DFT results

InAlSb2 (P-4m2, No. 115), +1% biaxial strain in the (110) plane / revTPSS / electron effective mass 0.05 m_e